Computed values

Crystal  System  Functional  Remark  Length of the new C-Al bond in the product [Å]
(0001) surface of fluorinated α-Al$_2$O$_3$, 10.2 F atoms/nm²  ligand transfer F* + Si(CH3)4 → CH3* + SiF(CH3)3, which hands CH3 to a top Al atom (originally bonded to 2 O and 2 F), 1.37 nm² supercell  r2SCAN+rVV10  the starting site has a lower form  1.91
AlOF in amorphous form  ligand transfer F* + AlCl(CH3)2 → CH3* + AlFCl(CH3), which hands CH3 to a top Al atom (originally bonded to 4 F and 2 O), 1.39 nm² supercell  r2SCAN+rVV10  one site of one small amorphous model; the starting site has a lower form  1.93